Simulation summary

1. Sn<sub>2</sub>SSe (Pmm2), -1.5% uniaxial deformation along [010], cell otherwise fixed: PET-OMat-S (machine-learned potential) lowest ω<sub>opt</sub>(Γ) (< 0 if imaginary) -61.79 1/cm
2. TiSSe, sheet, lattice fixed to that of HfSSe: PET-OMat-S (machine-learned potential) lowest ω<sub>opt</sub>(Γ) (< 0 if imaginary) -69.60 1/cm
3. ferroelectric NaNO<sub>2</sub>: GGA-PBEsol lowest ω<sub>opt</sub>(Γ) (< 0 if imaginary) 129.0 1/cm, direction-averaged optical dielectric constant 2.281, n<sub>∞</sub> (orientational average) 1.510 [observed: refractive index 1.65 (β, at 589 nm, greatest principal value)]
4. ZrHf<sub>2</sub>O<sub>6</sub> (C222): MACE-MPA-0 (machine-learned potential) lowest ω<sub>opt</sub>(Γ) (< 0 if imaginary) -35.04 1/cm
5. Al4As3P (P-43m): LDA lowest ω<sub>opt</sub>(Γ) (< 0 if imaginary) 98.65 1/cm
6. Pb<sub>4</sub>As<sub>2</sub>O (I4/mmm): GGA-PBEsol lowest ω<sub>opt</sub>(Γ) (< 0 if imaginary) -113.9 1/cm
7. ScInAl2O6 (R3): SevenNet-0 (machine-learned potential) lowest ω<sub>opt</sub>(Γ) (< 0 if imaginary) 160.1 1/cm
8. Sc<sub>2</sub>ZnSn (P4/mmm): SevenNet-l3i5 (machine-learned potential) (remark: doubtful: it relaxed to a cell whose proportions differ from the given one's by over 8%) lowest ω<sub>opt</sub>(Γ) (< 0 if imaginary) 73.45 1/cm